At the r2SCAN+rVV10 level, the band of the rock of CH3 bonded to C (mixed with the skeletal bend at N bonded to two C and Hf; the 7th highest in wavenumber of 7 such; one mode per cell) at the reacting site after the step O-H* + Hf(NEt2)4 → O-Hf(NEt2)3* + HNEt2 on Q³ α-cristobalite SiO2(101) surface (4.9 SiOH nm⁻²) (lateral cell size 1.6 nm²) (remark: not checked against measurements; the product may have lower forms; less sure, as it couples to atoms that were held) shows an IIR per cell (E ⊥ surface) of 0.2 km/mol.